| Compound | Symmetry | Case | Functional | E_vac − EF [eV] |
|---|---|---|---|---|
| LuCuSi | P63/mmc | (0001) surface, ending in CuSi over Lu | r2SCAN meta-GGA | 4.97 |